compound; space group; case; theory; remark; mean first-shell distance at the As site [angstrom]
AlBAs2; Cm; -; DFT-PBEsol; -; 2.121
In2GaAlAs4; Fmm2; -; DFT-PBE; doubtful: the result may have an error that comes from the set-up or the analysis; 2.566
LaCoAs3; C2/m; -; DFT-PBEsol; -; 2.417
Sc2As2SeS3Te2; -; two-dimensional (2D) nanosheet, on the lattice of Sc2Sb2SeS3Te2; DFT-PBEsol; doubtful: the result may have an error that comes from the set-up or the analysis; 2.763
AlBNAs; Cm; -; r2SCAN+rVV10; -; 2.023
Na2H2AsCl; Pm; -; DFT-PBE; -; 1.561
ZrPtAs2Br2; Pm; -; rVV10; -; 2.550
Ga4AlBAs6; Cm; -; DFT-PBEsol; -; 2.381
AlB6N4As3; Cm; -; DFT-PBEsol; -; 2.082
As4S3Te3; C2/m; on the lattice of Sb4S3Te3; PBE+D3(BJ); doubtful: the result may have an error that comes from the set-up or the analysis; 2.737